## Ge3O3N2 in Cmc21
DFT-r2SCAN results
shear modulus μ: 100 GPa
modulus of elasticity: 260 GPa

## rhombohedral V2IrC in R-3m
DFT-r2SCAN results
TDDFT absorption depth at 30.4 nm: 16.0 nm
TDDFT absorption depth at 58.4 nm: 5.5 nm
TD-DFT reflectivity R at λ = 30.4 nm: 0.67 %
TD-DFT reflectivity R at λ = 58.4 nm: 25.1 %

## orthorhombic ZnMn2WN4 in Pmn21
DFT-r2SCAN results
volume per atom: 12.5 Å^3/atom

## orthorhombic WTeSe in Pnma, non-spin-polarized
HSE06+D3 results
volume per atom: 22.1 Å^3/atom

## orthorhombic SrInSn4 in Immm
DFT-r2SCAN results
enthalpy of formation: -0.27 eV per atom

## La4Ni3O10 in Cmce, (171) surface
DFT-r2SCAN results
WF: 4.98 eV

## orthorhombic Tl2PbVO4 in Pnma
r2SCAN+U results
remark: the magnetic order is undecided
largest site-resolved magnetic moment: 0.74 μ_B
magnetization: 0.07 T
FM stabilisation energy against the most favourable competing order: 0.0 meV per magnetic atom

## KPt2S3 in R-3m
r2SCAN+rVV10 results
bulk modulus B0: 41 GPa

## Sc3BiSb2 in P63/mmc
DFT-r2SCAN results
bulk modulus B0: 68 GPa

## orthorhombic Be2B2O5 in Pna21
DFT-r2SCAN results
bulk modulus B0: 206 GPa

## orthorhombic CsZnScS3 in Cmcm
DFT-HSE06 results
calculated smallest direct gap: 3.25 eV

## orthorhombic Ta3Ru5 in Pbam
DFT-r2SCAN results
theoretical density: 14.29 g cm⁻³
energy relative to the most stable decomposition products: -47 meV per atom
cohesive energy of the solid: 7.32 eV per atom
DOS(EF): 0.34 per eV per atom

## hexagonal CaIn2P2 in P63/mmc
r2SCAN+rVV10 results
net magnetization: 0.00 μB/atom

## monoclinic CuBSeS in Cc
DFT-r2SCAN results
shear modulus μ: 61 GPa
modulus of elasticity: 154 GPa

## monoclinic Ti7Pd9Sb9 in C2
DFT-r2SCAN results
enthalpy of formation: -0.53 eV per atom

## YIrSe3 in Pnma
HSE06+D3 results
enthalpy of formation: -1.34 eV per atom

## Cu2MgIn2S5 in Cm
DFT-HSE06 results
net magnetization: 0.00 μB/atom

## monoclinic CsNiO2 in C2/m, temperature: 300
r2SCAN+U results
r2SCAN+U BTE 4ph share of heat-carrying phonon scattering at T = 300 K: 20.0 %
Λ50 (r2SCAN+U phonon BTE, 300 K): 8.5 nm

## TbBiO3 in R-3, carriers: electrons
PBEsol, with the gap widened to HSE06's results
remark: 4f levels left out
electronic dielectric constant with a scissor shift to the HSE06 band gap: 4.6
total (electronic + ionic) dielectric constant with the gap shifted to that of HSE06: 23.7

## hexagonal magnesium dicarbide in P-6m2
DFT-r2SCAN results
net magnetization: 0.00 μB/atom

## trigonal K2Li2Cu3Ge2C6 in P-3m1
DFT-PBEsol results
shear modulus μ: 39 GPa
modulus of elasticity: 99 GPa

## rhombohedral CaHf(BO3)2 in R-3
DFT-HSE06 results
calculated smallest direct gap: 6.99 eV

## tetragonal TiTa4Fe6Sb5 in I-4
DFT-r2SCAN results
remark: the magnetic order is undecided
net magnetization: 0.06 μB/atom

## Zr3CuO in Cmcm
DFT-r2SCAN results
net magnetization: 0.00 μB/atom

## defect chalcopyrite magnesium gallium selenide
r2SCAN+rVV10 results
shear modulus μ: 22 GPa
modulus of elasticity: 55 GPa

## orthorhombic Co3Pt in Pmmn
DFT-r2SCAN results
volume per atom: 12.0 Å^3/atom

## monoclinic Sc2Ti5O13 in C2/c
DFT-r2SCAN results
shear modulus μ: 84 GPa
modulus of elasticity: 220 GPa

## orthorhombic ReAsSe in Pmn21
r2SCAN+rVV10 results
theoretical density: 10.64 g cm⁻³
energy relative to the most stable decomposition products: 96 meV per atom
cohesive energy of the solid: 4.78 eV per atom
DOS(EF): 0.03 per eV per atom

## trigonal tin sesquiselenide in P-3m1
r2SCAN+rVV10 results
theoretical density: 6.01 g cm⁻³
energy relative to the most stable decomposition products: 24 meV per atom
cohesive energy of the solid: 3.41 eV per atom
DOS(EF): 0.32 per eV per atom

## ZrCu6Ga6 in Immm, (031) surface
DFT-r2SCAN results
surface energy σ: 1.47 J/m^2

## cubic Ba4SnP4 in P-43n
r2SCAN+rVV10 results
bulk modulus B0: 44 GPa

## rhombohedral PZT 75/25 in R3m, (10-11) surface
DFT-r2SCAN results
surface energy σ: 1.02 J/m^2